Computed values

Crystal  Space group  Case  Functional  Remark  m_e* [m₀]
ZrY2CaO6  R3  [0001], [11-20] shear strain component = +2.25%  HSE06  -  0.62
InTeCl  C2/m  -  LDA  doubtful: the cells may differ in a second way, such as a distortion that only some of them made, so their differences needn't come from the stated change  0.49